| Compound | Case | Theory | Remark | log10 of the first-order rate constant for molecular desorption in s⁻¹ at 150 °C | log10 of the first-order rate constant for molecular desorption in s⁻¹ at 250 °C | log10 of the first-order rate constant for molecular desorption in s⁻¹ at 350 °C |
|---|---|---|---|---|---|---|
| methylated a-SiO2 slab modeling SiOCH, bearing 2.8 Si-CH3 groups and 1.4 OH groups per nm² | (2,4-dimethylpentadienyl)(ethylcyclopentadienyl)ruthenium adsorbed on a full inhibitor layer of acetic acid (bound by AcOH + OH* → C2H3O2* + H2O; 0.7 per nm²), in-plane cell area 1.45 nm² | transition-state theory on optB88-vdW//r2SCAN+rVV10 | not checked against measurements; one patch of a glass that a learned potential made; the slab may have a lower form; with estimated vibrations | 9.5 | 11.3 | 12.5 |